First-principles data

amorphous Ta2O5 with 4.7 OH per nm², tetrakis(dimethylamido)hafnium adsorbed on a full inhibitor layer of aniline (bound by aniline + OH* → C6H6N* + H2O; 3.9 per nm²), less one molecule per cell,, 1.27 nm² cell
functional: transition-state theory on HSE06-D3(BJ)//r2SCAN+rVV10
remark: not checked against measurements; one patch of a glass that a learned potential made; the slab has a lower form; with estimated vibrations
k$_{B}$ T² d ln k$_{des}$/dT for molecular desorption at 250 °C: 0.70 eV
log10[k$_{des}$,mol (s⁻¹)] at 150 °C: 10.7
log10[k$_{des}$,mol (s⁻¹)] at 250 °C: 12.3

Mo (110), bare, Mo(C6H6)2 adsorbed on a full inhibitor layer of aniline (bound by aniline → C6H6N* + ½ H2; 2.6 per nm²), less one molecule per cell,, simulation cell cross-section 1.54 nm²
functional: transition-state theory on optB88-vdW//r2SCAN+rVV10
remark: not checked against measurements; a structure isn't fully relaxed; with estimated vibrations
k$_{B}$ T² d ln k$_{des}$/dT for molecular desorption at 250 °C: 1.37 eV
log10[k$_{des}$,mol (s⁻¹)] at 150 °C: 1.4
log10[k$_{des}$,mol (s⁻¹)] at 250 °C: 4.5
log10[k$_{des}$,mol (s⁻¹)] at 350 °C: 6.6

W (110), bare, MoF6 adsorbed on a full inhibitor layer of acetylacetone (enol) (bound by Hacac → C5H7O2* + ½ H2; 2.7 per nm²), simulation cell cross-section 1.48 nm²
functional: transition-state theory on rev-vdW-DF2//r2SCAN+rVV10
remark: not checked against measurements; each molecule is taken to wait as the bound ion; it binds more strongly between the inhibitors; the adsorbed precursor is ionized, so this holds only at about one per cell; with estimated vibrations
k$_{B}$ T² d ln k$_{des}$/dT for molecular desorption at 400 °C: 0.98 eV
log10[k$_{des}$,mol (s⁻¹)] at 250 °C: 5.8
log10[k$_{des}$,mol (s⁻¹)] at 400 °C: 8.0
log10[k$_{des}$,mol (s⁻¹)] at 550 °C: 9.3

amorphous Si$_{3}$N$_{4}$ film surface with NH$_{2}$ and NH site densities of 4.3 and 4.3 nm⁻², respectively, bis(ethylcyclopentadienyl)ruthenium adsorbed on a full inhibitor layer of HCOOH (bound by HCOOH + NH2* → CHO2* + NH3; 4.3 per nm²), simulation cell cross-section 1.16 nm²
functional: transition-state theory on rev-vdW-DF2//r2SCAN+rVV10
remark: not checked against measurements; one patch of a glass that a learned potential made; the slab has a lower form; with estimated vibrations
k$_{B}$ T² d ln k$_{des}$/dT for molecular desorption at 250 °C: 0.87 eV
log10[k$_{des}$,mol (s⁻¹)] at 150 °C: 7.9
log10[k$_{des}$,mol (s⁻¹)] at 250 °C: 9.9
log10[k$_{des}$,mol (s⁻¹)] at 350 °C: 11.2

a-HfO$_{2}$ (6.7 OH/nm²), dichlorobis(cyclopentadienyl)hafnium adsorbed on a full inhibitor layer of aniline (bound by aniline + OH* → C6H6N* + H2O; 4.2 per nm²), less one molecule per cell,, simulation cell cross-section 1.19 nm²
functional: transition-state theory on optB88-vdW//r2SCAN+rVV10
remark: not checked against measurements; one patch of a glass that a learned potential made; with estimated vibrations
k$_{B}$ T² d ln k$_{des}$/dT for molecular desorption at 250 °C: 0.99 eV
log10[k$_{des}$,mol (s⁻¹)] at 150 °C: 5.8
log10[k$_{des}$,mol (s⁻¹)] at 250 °C: 8.1
log10[k$_{des}$,mol (s⁻¹)] at 350 °C: 9.6

TiN (100), bare, bis(ethylcyclopentadienyl)ruthenium adsorbed on a full inhibitor layer of benzenethiol (bound by PhSH → C6H5S* + ½ H2; 2.8 per nm²), less one molecule per cell,, simulation cell cross-section 1.78 nm²
functional: transition-state theory on r2SCAN+rVV10
remark: not checked against measurements; its electronic state is in doubt; with estimated vibrations
k$_{B}$ T² d ln k$_{des}$/dT for molecular desorption at 250 °C: 0.80 eV
lg(A/s⁻¹) for desorption of the undissociated molecule, T = 250 °C: 18.2
log10[k$_{des}$,mol (s⁻¹)] at 150 °C: 8.7
log10[k$_{des}$,mol (s⁻¹)] at 250 °C: 10.5
log10[k$_{des}$,mol (s⁻¹)] at 350 °C: 11.8

H/Si(100)-(2×1) at one H per dimer atom, HfCl4 adsorbed on a full inhibitor layer of butylphosphonic acid (bound by BuPO3H2 + H* → PC4H10O3* + H2; 5.1 per nm²), less one molecule per cell,, simulation cell cross-section 1.18 nm²
functional: transition-state theory on rev-vdW-DF2//r2SCAN+rVV10
remark: not checked against measurements; with estimated vibrations
k$_{B}$ T² d ln k$_{des}$/dT for molecular desorption at 250 °C: 0.71 eV
log10[k$_{des}$,mol (s⁻¹)] at 150 °C: 8.9
log10[k$_{des}$,mol (s⁻¹)] at 250 °C: 10.5
log10[k$_{des}$,mol (s⁻¹)] at 350 °C: 11.6

hydroxylated monoclinic ZrO$_{2}$ (-111) surface with a bridging OH density of 4.5 nm⁻², MoCl5 adsorbed on a full inhibitor layer of butanethiol (bound by BuSH + OH* → C4H9S* + H2O; 3.0 per nm²), less one molecule per cell,, simulation cell cross-section 1.33 nm²
functional: transition-state theory on r2SCAN+rVV10
remark: not checked against measurements; with estimated vibrations
k$_{B}$ T² d ln k$_{des}$/dT for molecular desorption at 400 °C: 2.17 eV
lg(A/s⁻¹) for desorption of the undissociated molecule, T = 400 °C: 17.8
log10[k$_{des}$,mol (s⁻¹)] at 250 °C: -3.1
log10[k$_{des}$,mol (s⁻¹)] at 400 °C: 1.5
log10[k$_{des}$,mol (s⁻¹)] at 550 °C: 4.5